| Formula | System | Functional | Remark | Quadrupole coupling C_Q of ⁶⁷Zn [MHz] |
|---|---|---|---|---|
| low-density a-InGaZnO<sub>4</sub> model with ρ = 5.24 g·cm⁻³ | Zn atom (bonded to 4 O at 1.95 to 2.07 Å), quenched structure 1, no defects | r2SCAN with semicore states | such values missed their lab check; a learned potential made the glass; the sign means little, as η is near 1 | -17.0 |